hybrid DFT (HSE06) run on Al₃Ca₂ in Immm finished: formation energy from the elements = -0.23 eV per atom